{"compound": "β-Si3N4(0001) with 6.0 OH and 6.0 NH per nm²", "system": "band of the N-H stretch of weakly hydrogen-bonded NH bonded to two Si (one mode per cell) at the reacting site after the step O-H* + HfCl4 → O-HfCl3* + HCl, 1.5 nm² cell", "method": "GGA-PBEsol", "remark": "the product may have lower forms", "average length of the stretching bonds [angstrom]": 1.028}
{"compound": "α-cristobalite SiO₂(101) surface with 4.9 single silanol groups per nm²", "system": "band of the O-H stretch of OH bonded to In (one mode per cell) at the reacting site after the step In-O-H* + HfCl4 → In-O-HfCl3* + HCl (earlier: InMe3 binds at O-H and loses Me as CH4, then H2O replaces the grafted group's Me with OH, releasing CH4 (twice)), 1.6 nm² cell", "method": "GGA-PBEsol", "remark": "another conformer than in r2SCAN+rVV10; the product may have lower forms", "average length of the stretching bonds [angstrom]": 0.972}
{"compound": "hydroxylated monoclinic HfO2(-111), with 2.3 terminal OH and 2.3 bridging OH per nm²", "system": "band of the antisymmetric Hf-O stretch of O bonded to three Hf and Mo (mixed with the Hf-O stretch of O bonded to Hf and Mo; Mo-O stretch of O bonded to three Hf and Mo; one mode per cell) at the reacting site after the step O-H* + MoO2Cl2 → O-MoO2Cl* + HCl, 1.3 nm² cell", "method": "rev-vdW-DF2", "remark": "the product may have lower forms", "average length of the stretching bonds [angstrom]": 2.169}